compound	symmetry	system	method	remark	¹⁰³Rh isotropic hyperfine coupling constant A_iso [MHz]	anisotropic ¹⁰³Rh hyperfine constant b (A∥ = a + 2b) [MHz]
β-Si3N4	P63/m	Rh on Si's site, charge -2, spin 3/2, about Cs symmetry, nucleus: Rh with 4 N at 2.00 to 2.07 Å, part of the defect and with the most spin	PBEsol on HSE06 geometries	transition-metal guests' couplings missed their lab check; the orbital term is left out, and may be large	19.0	-4.44
4H-SiC	P63mc	interstitial Rh, 4H polytype, charge 0, spin 1/2, about C1 symmetry, nucleus: Rh with 4 C at 1.96 to 2.21 Å and 6 Si at 2.14 to 2.57 Å, part of the defect, 1.96 Å from the atom with the most spin	PBEsol on HSE06 geometries	transition-metal guests' couplings missed their lab check; the orbital term is left out, and may be large	12.1	8.41